Calculated properties

1. Co at the symmetric tilt GB in hcp Ru with boundary plane (10-11) and tilt axis [1-210], on Ru sites, solute coverage 7.6 atoms/nm²: DFT-PBEsol (remark: the functionals differ on the solute's moment) Co solute magnetic moment 0.00 μ_B
2. fcc Cu Σ3(111)[1-10] symmetric tilt GB (coherent twin) with Co solute, on Cu sites, solute coverage 6.02 atoms/nm²: DFT (LDA) (remark: the solute's site lies off the boundary plane) Co solute magnetic moment 1.12 μ_B
3. Co at the Σ7 (321)[-111] symmetric tilt grain boundary in bcc W, substituting for W, 1.06 solute atoms per nm²: DFT (r2SCAN) (remark: the functionals differ on the solute's moment) Co solute magnetic moment 1.40 μ_B